FeSi-type OsSi (P213) / DFT (PBE) (remark: without LO-TO splitting) / highest zone-center phonon: 479 cm-1